First-principles data

ZnHgSeS (R3m) by perturbation theory (r2SCAN) => electronic dielectric constant supplied to AMSET 7.9
SrAu2O4 (I41/a) by r2SCAN0 => calculated band gap 4.37 eV